Compound	Symmetry	Method	Result
Ti4Zn2O	No. 12	r²SCAN	largest atomic moment 0.42 μB; magnetisation 0.00 T; size of the spin polarisation at Fermi level 0.00 %; lead of parallel spins over the best other order -12 meV per magnetic atom
ReMn2CuSi5	Imm2	r²SCAN	formation energy -0.2 eV per atom